- Sn8Si7C (space group P1), neutral V_Sn defect (site 2 of 8), 32-atom simulation cell: vdW-DF3-opt1 density of states within about 0.4 eV of the Fermi energy 0.255 states/eV per atom
- Pt2NiTe6 (space group P-31m): LAK density of states within about 0.4 eV of the Fermi energy 0.401 states/eV per atom
- Ag8Sn3 (space group C2/m), Sb substituting for Sn (next to 11 Ag and 1 Sn), 1 in 9: hybrid DFT (HSE06) density of states within about 0.4 eV of the Fermi energy 0.261 states/eV per atom
- TiWRu3Co3 (space group P4mm), neutral Ti vacancy, 32-atom cell: r2SCAN+rVV10 density of states within about 0.4 eV of the Fermi energy 1.111 states/eV per atom
- rhombohedral Sb (space group R-3m), Ta substituting for Sb, 1 in 54: r2SCAN-L density of states within about 0.4 eV of the Fermi energy 0.276 states/eV per atom
- Mg9La16Y2 (space group Cm), far pair: r2SCAN+SOC density of states within about 0.4 eV of the Fermi energy 1.152 states/eV per atom
- FeAuZn (space group P4/nmm), Mo_Fe defect, substitution level 1/8: r2SCAN+rVV10 density of states within about 0.4 eV of the Fermi energy 0.523 states/eV per atom, spin polarization P close to the Fermi level -26.99 %, highest spin magnetic moment among all atomic sites 2.901 μ_B
- ScCu5 (space group P6/mmm), Ag_Cu defect (6-fold site), substitution level 1/30: DFT (r2SCAN) density of states within about 0.4 eV of the Fermi energy 0.540 states/eV per atom
- Cd4Pt4Si3Ge (space group Pm): WC density of states within about 0.4 eV of the Fermi energy 0.321 states/eV per atom
- YNiIn2 (space group Cmcm), Zn_Ni defect, substitution level 1/8: hybrid DFT (HSE06) density of states within about 0.4 eV of the Fermi energy 0.313 states/eV per atom
- BaPdP (space group P-6m2), neutral Ba_i defect, 24-atom simulation cell: hybrid DFT (HSE06) (remark: doubtful) density of states within about 0.4 eV of the Fermi energy 0.200 states/eV per atom
- TiPd4Al3 (space group R-3m): DFT (r2SCAN) density of states within about 0.4 eV of the Fermi energy 0.488 states/eV per atom
- FePt3 (space group P4/mmm), Nb_Fe defect, substitution level 1/8: r2SCAN+rVV10 density of states within about 0.4 eV of the Fermi energy 0.678 states/eV per atom, spin polarization P close to the Fermi level -3.18 %, total magnetic moment per cell 5.265 μ_B, highest spin magnetic moment among all atomic sites 3.628 μ_B
- Ta2Pd (space group P4/nmm): DFT (r2SCAN) density of states within about 0.4 eV of the Fermi energy 0.751 states/eV per atom
- CuMnSnSe4 (space group Imma): AM05 density of states within about 0.4 eV of the Fermi energy 0.380 states/eV per atom, spin polarization P close to the Fermi level -4.14 %, highest spin magnetic moment among all atomic sites 3.059 μ_B
- Zr2CuAs4 (space group P-4m2), neutral V_Cu defect, 28-atom simulation cell: DFT (r2SCAN) density of states within about 0.4 eV of the Fermi energy 0.235 states/eV per atom